otherwise hydrogen-terminated Si(110) surface, gain peak (mostly the Ge-H stretch of GeH bonded to Ge and two Si) in the infrared difference spectrum (after less before, reacting groups only, field normal to the surface, 20 cm-1 line width) of the step SiH3CH3(g) → SiH2CH3* + H* (at two bonded surface atoms (bare Ge and bare Ge)), 1.3 nm² supercell by r²SCAN+rVV10 (remark: the product may have lower forms) → harmonic wavenumber 2048 cm^-1